DFT results

amorphous Ga-Zn oxide (Ga:Zn = 1:2), Zn atom (with a share of the trapped electrons; neighbours O at 1.93, 1.98 and 2.08 Å; nearest metal Zn at 2.43 Å; 1.8 Å from the defect) at an O vacancy (charge 0; the missing O was bonded to 1 Ga and 3 Zn; nearest metals Zn at 1.4 Å, Zn at 1.8 Å, Zn at 1.8 Å, Ga at 3.2 Å and Zn at 3.2 Å) | HSE06 on r2SCAN geometries (remark: such values missed their lab check; a learned potential made the glass; includes a lasting rearrangement of the glass) | ⁶⁷Zn quadrupole coupling C_Q (eQV_zz/h) 23.1 MHz | asymmetry parameter of the nuclear quadrupole interaction 0.70
In-Zn-O in the amorphous phase (In:Zn at. ratio 1:3), Zn atom (bonded to 4 O; 3.38 Å from the defect) at interstitial H (charge -1; as H on metal; nearest metals Zn at 1.6 Å, In at 1.9 Å, Zn at 2.4 Å, Zn at 3.1 Å and Zn at 3.4 Å) | HSE06 on r2SCAN geometries (remark: such values missed their lab check; a learned potential made the glass; usually not the lowest form at this charge; the sign means little, as η is near 1) | ⁶⁷Zn quadrupole coupling C_Q (eQV_zz/h) 17.7 MHz
Ga-Zn-O in the amorphous phase (Ga:Zn at. ratio 1:5), Zn atom (neighbours O at 1.97 and 2.02 Å; H at 1.67 Å; nearest metal Ga at 2.70 Å; 1.67 Å from the defect) at an O vacancy with one H 2.5 Å away (charge -1; as H on metal; the missing O was bonded to 1 Ga and 3 Zn; the metals nearest to the vacant site are Ga at 1.6 Å, Zn at 1.6 Å, Zn at 1.7 Å, Zn at 2.5 Å and Ga at 3.2 Å) | HSE06 on r2SCAN geometries (remark: such values missed their lab check; a learned potential made the glass; metals trap two of the electrons, and in HSE06 such forms are almost never as stable as charge +1) | ⁶⁷Zn quadrupole coupling C_Q (eQV_zz/h) 13.2 MHz | asymmetry parameter of the nuclear quadrupole interaction 0.73
In-Zn-O in the amorphous phase (In:Zn at. ratio 1:5), Zn atom (bonded to 4 O at 1.94 to 2.11 Å), no defects, quench #5 | r2SCAN with semicore states (remark: such values missed their lab check; a learned potential made the glass) | ⁶⁷Zn quadrupole coupling C_Q (eQV_zz/h) -18.5 MHz
a-In–Ga–Zn–O with cation ratio In:Ga:Zn = 2:1:3, Zn atom (bonded to 4 O; 3.65 Å from the defect) at an O vacancy holding one H (charge +1; as H on metal; the missing O was bonded to 1 In and 2 Zn; nearest metals Zn at 1.8 Å, In at 2.0 Å, Zn at 2.6 Å, Zn at 3.4 Å and Zn at 3.4 Å) | LAK on r2SCAN geometries (remark: such values missed their lab check; a learned potential made the glass) | ⁶⁷Zn quadrupole coupling C_Q (eQV_zz/h) -23.3 MHz
amorphous In-Zn oxide (In:Zn = 1:2), Zn atom (with a share of the trapped electrons; neighbours O at 2.09, 2.10 and 2.12 Å; nearest metal Zn at 2.61 Å; 1.65 Å from the defect) at an O vacancy holding one H (charge -1; as H on metal; the missing O was bonded to 4 Zn; nearest metals Zn at 1.6 Å, Zn at 1.6 Å, Zn at 1.8 Å, Zn at 2.1 Å and Zn at 3.3 Å) | r²SCAN (remark: such values missed their lab check; a learned potential made the glass; it may ionize in a larger cell; metals trap two of the electrons, and in HSE06 such forms are almost never as stable as charge +1; the sign means little, as η is near 1) | ⁶⁷Zn quadrupole coupling C_Q (eQV_zz/h) -9.3 MHz | asymmetry parameter of the nuclear quadrupole interaction 0.98
amorphous Ga-Zn oxide (Ga:Zn = 1:1), Zn atom (bonded to 4 O; 3.91 Å from the defect) at an O vacancy holding one H (charge +1; as H on metal; the missing O was bonded to 2 Ga and 1 Zn; nearest metals Ga at 1.8 Å, Zn at 2.0 Å, Ga at 2.8 Å, Ga at 3.5 Å and Ga at 3.6 Å) | r²SCAN (remark: such values missed their lab check; a learned potential made the glass; the sign means little, as η is near 1) | ⁶⁷Zn quadrupole coupling C_Q (eQV_zz/h) -16.1 MHz | asymmetry parameter of the nuclear quadrupole interaction 0.99
amorphous Ga-Zn oxide (Ga:Zn = 2:1), Zn atom (bonded to 4 O; 2.05 Å from the defect) at an O vacancy (charge +2; the missing O was bonded to 2 Ga and 1 Zn; nearest metals Ga at 1.9 Å, Ga at 2.0 Å, Zn at 2.0 Å, Zn at 3.2 Å and Ga at 3.3 Å) | r²SCAN (remark: such values missed their lab check; a learned potential made the glass; includes a lasting rearrangement of the glass) | ⁶⁷Zn quadrupole coupling C_Q (eQV_zz/h) 21.9 MHz | asymmetry parameter of the nuclear quadrupole interaction 0.13